DFT results

Within HSE06, the (In_{Ga} + Zn_{Ga}) complex in monoclinic gallium sesquioxide (charge 0, spin 1/2, on the Ga site with 4 O at a mean 1.84 Å and the Ga site with 6 O at a mean 2.00 Å, about Cs symmetry, nucleus: In with 6 O at 2.07 to 2.20 Å, part of the defect, 3.7 Å from the atom with the most spin) (remark: the isotropic part lacks core polarization) is found to have a smallest-magnitude principal value of the ¹¹⁵In hyperfine tensor of -5.66 MHz, an A(¹¹⁵In) principal value (second largest in magnitude) of -6.07 MHz and a ¹¹⁵In hyperfine A-tensor eigenvalue with the largest absolute value of -6.60 MHz.